Calculated properties

NiSn(BO3)2 in R-3, #148, pair: Ni Sn by a learned potential => machine-learned potential energy difference, lowest competing ordering minus the given structure, in cells relaxed by that potential and not by DFT (smallest cells, or any size if clearly below that structure) 30 meV atom⁻¹